First-principles data

Crystal	Space group	System	Method	Result
InGaSTe	No. 164	-	MACE-MPA-0+D3(BJ) (machine-learned potential)	frequency of the lowest Γ-point optical mode (negative values denote imaginary frequencies) 13.96 1/cm
Mo4Al3	No. 139	Pb substitutional on Al (next to 8 Al and 6 Mo), substituted fraction x = 1/15	PET-OMAD-S (machine-learned potential)	substitution energy E_sub 2.07 eV
Sc3Pd2Cu	No. 164	(10-10) surface, 8.0 Å thick	r²SCAN+SOC	density of states within about 0.2 eV of the Fermi energy 0.729 states/eV per atom
Sr2MgPoO6	No. 12	Br substitutional on Po, substituted fraction x = 1/4	PBEsol	substitution energy E_sub 4.32 eV